Calculated properties

LAK gives Pb8Se3Te2S3 [P2/m] a me* of 0.24 m_e.